Calculated properties

Be4PTe2I in I-42m / the study of doping limits (r²SCAN+rVV10, against HSE06's band edges) / p-type doping limit above the valence-band top: 0.55 eV / n-type doping limit below the conduction-band bottom: 1.28 eV / lower doping limit: 0.55 eV
Rb3Ta5O14 in P-62m / the study of doping limits (r²SCAN, against HSE06's band edges) / p-type doping limit above the valence-band top: 1.74 eV / n-type doping limit below the conduction-band bottom: 0.33 eV
LiMg14InSeS15 in P4mm, no. 99 / the study of doping limits (r²SCAN, against HSE06's band edges) / p-type doping limit above the valence-band top: 1.12 eV / n-type doping limit below the conduction-band bottom: 1.12 eV / lower doping limit: 1.12 eV
Sr7SnN6 in Pbcn / the study of doping limits (r²SCAN, against HSE06's band edges) / p-type doping limit above the valence-band top: 1.01 eV
Rb2CuTaTe4 in Fddd, no. 70 / the study of doping limits (r²SCAN+rVV10, against HSE06's band edges) / p-type doping limit above the valence-band top: -0.57 eV / n-type doping limit below the conduction-band bottom: 0.14 eV / lower doping limit: -0.57 eV
CuMgBeAlS4 in Pc, no. 7 / the study of doping limits (r²SCAN, against HSE06's band edges) / p-type doping limit above the valence-band top: 0.76 eV / n-type doping limit below the conduction-band bottom: 1.91 eV
NaNbSeS in P-6m2, no. 187 / the study of doping limits (r²SCAN, against HSE06's band edges) / p-type doping limit above the valence-band top: -1.48 eV / n-type doping limit below the conduction-band bottom: 0.63 eV
Zn3MoN4 in Pmn21 / the study of doping limits (r²SCAN, against HSE06's band edges) / p-type doping limit above the valence-band top: 0.99 eV / n-type doping limit below the conduction-band bottom: 0.05 eV / higher doping limit: 0.99 eV
CuAlGe2N4 in Pc, no. 7 / the study of doping limits (r²SCAN, against HSE06's band edges) / p-type doping limit above the valence-band top: 0.75 eV / n-type doping limit below the conduction-band bottom: 0.85 eV / lower doping limit: 0.75 eV
La4Y2Cu3P3O6 in Cmc21 / the study of doping limits (r²SCAN, against HSE06's band edges) / p-type doping limit above the valence-band top: -0.85 eV / n-type doping limit below the conduction-band bottom: 0.52 eV
TeO3 in Fd-3m / the study of doping limits (r²SCAN, against HSE06's band edges) / p-type doping limit above the valence-band top: 0.81 eV / n-type doping limit below the conduction-band bottom: -2.99 eV
Li2Mg3SnP4 in I-42m, no. 121 / the study of doping limits (r²SCAN, against HSE06's band edges) / p-type doping limit above the valence-band top: 0.97 eV / n-type doping limit below the conduction-band bottom: 0.80 eV / lower doping limit: 0.80 eV
AgZn3AlTeS4 in P1, no. 1 / the study of doping limits (r²SCAN, against HSE06's band edges) / p-type doping limit above the valence-band top: 1.11 eV / n-type doping limit below the conduction-band bottom: 1.00 eV / lower doping limit: 1.00 eV
RbHoO2 in R-3m, no. 166 / the study of doping limits (r²SCAN, against HSE06's band edges) / p-type doping limit above the valence-band top: 0.40 eV / n-type doping limit below the conduction-band bottom: 1.30 eV
Li2MgSiTe4 in Pmn2_1, no. 31 / the study of doping limits (r²SCAN, against HSE06's band edges) / p-type doping limit above the valence-band top: 0.59 eV / n-type doping limit below the conduction-band bottom: 1.00 eV / lower doping limit: 0.59 eV
CaSnSe2 in I4_1/amd, no. 141 / the study of doping limits (r²SCAN+rVV10, against HSE06's band edges) / p-type doping limit above the valence-band top: -1.12 eV / n-type doping limit below the conduction-band bottom: 0.46 eV
Mg4AlSbTe4 in I-4, no. 82 / the study of doping limits (r²SCAN+rVV10, against HSE06's band edges) / p-type doping limit above the valence-band top: 1.26 eV / n-type doping limit below the conduction-band bottom: 1.04 eV / lower doping limit: 1.04 eV
MgSb2O6 in P42/mnm / the study of doping limits (r²SCAN, against HSE06's band edges) / p-type doping limit above the valence-band top: 1.17 eV / n-type doping limit below the conduction-band bottom: -1.11 eV
Ga3VO7 in R3m, no. 160 / the study of doping limits (r²SCAN, against HSE06's band edges) / p-type doping limit above the valence-band top: 1.91 eV
CsMgAs in P4/nmm / the study of doping limits (r²SCAN, against HSE06's band edges) / p-type doping limit above the valence-band top: -0.39 eV / n-type doping limit below the conduction-band bottom: -0.33 eV
OsTeS in Pbca, no. 61 / the study of doping limits (r²SCAN+rVV10, against HSE06's band edges) / p-type doping limit above the valence-band top: -1.45 eV / n-type doping limit below the conduction-band bottom: -0.32 eV
Na5Mg10In4GaTe20 in Pmn2_1, no. 31 / the study of doping limits (r²SCAN+rVV10, against HSE06's band edges) / p-type doping limit above the valence-band top: 1.13 eV
MgCdSe2 in P-4m2 / the study of doping limits (r²SCAN, against HSE06's band edges) / p-type doping limit above the valence-band top: 0.15 eV / n-type doping limit below the conduction-band bottom: -0.58 eV / higher doping limit: 0.15 eV
Ca2AuO2Cl in R-3m, no. 166 / the study of doping limits (r²SCAN, against HSE06's band edges) / p-type doping limit above the valence-band top: -0.39 eV / n-type doping limit below the conduction-band bottom: 1.39 eV